Simulation summary

According to rev-vdW-DF2, HCHO adsorbed on Al-terminated theta-CuAl2(001) has a d_min(C–Al), adsorbate C to surface Al of 2.04 Å, a d_min(O–Al), adsorbate O to surface Al of 1.88 Å, a C–H bond length in the adsorbate of 1.10 Å and a C–O bond length in the adsorbate of 1.51 Å.
At the rev-vdW-DF2 level, adsorbed CH3CCH on the Al-terminated γ-TiAl(110) surface shows a d_min(C–Al), adsorbate C to surface Al of 2.07 Å, a d_min(C–Ti), adsorbate C to surface Ti of 2.19 Å, a r_max(C–H), adsorbate-internal bonds of 1.11 Å and a maximum C-C bond length within the adsorbate of 1.52 Å.
According to rev-vdW-DF2, CH3CHC adsorbed on Al-terminated Al3Ta(110) has a d_min(C–Al), adsorbate C to surface Al of 1.95 Å, a d_min(C–Ta), adsorbate C to surface Ta of 2.24 Å, a maximum C-C bond length within the adsorbate of 1.50 Å and a r_max(C–H), adsorbate-internal bonds of 1.11 Å.
At the rev-vdW-DF2 level, CH3N(CH)CH2 adsorbate on RuAl(100), Al-terminated shows a d_min(C–Al), adsorbate C to surface Al of 1.95 Å, a d_min(C–Ru), adsorbate C to surface Ru of 2.38 Å, a d_min(N–Al), adsorbate N to surface Al of 2.06 Å and a r_max(C–N), adsorbate-internal bonds of 1.50 Å.
At the rev-vdW-DF2 level, CH3CHCH2 adsorbate on Al3Ti(110), Al-terminated shows a d_min(C–Al), adsorbate C to surface Al of 2.00 Å, a r_max(C–H), adsorbate-internal bonds of 1.13 Å and a d(C–C) in the adsorbate of 1.53 Å.
At the rev-vdW-DF2 level, CH/Al3Sc(111) with mixed Al/Sc termination shows a d_min(C–Al), adsorbate C to surface Al of 2.04 Å, a d_min(C–Sc), adsorbate C to surface Sc of 2.72 Å and a C–H bond length in the adsorbate of 1.11 Å.
At the rev-vdW-DF2 level, C2H2 adsorbed on bare NiAl(110) (coverage 1.08 per nm², intact) shows a d_min(C_ads-Al_surf) of 2.02 Å.
According to r²SCAN+rVV10, CF adsorbed at the bare (0001) face of α-Al2O3 (non-dissociative adsorption, θ = 0.73 nm⁻²) (remark: at best metastable, as a reacted form is lower in r2SCAN+rVV10) has a d_min(C_ads-Al_surf) of 1.91 Å, a d_min(C_ads-O_surf) of 1.48 Å and a largest change in carbon-fluorine bond length on adsorption of 0.062 Å.